Computed values

Q: What does r²SCAN+rVV10 give for a single Al atom adsorbed at an A-type, square-microfaceted step of Ni(111)?
A: The E(step foot) − E(terrace) is -1.025 eV.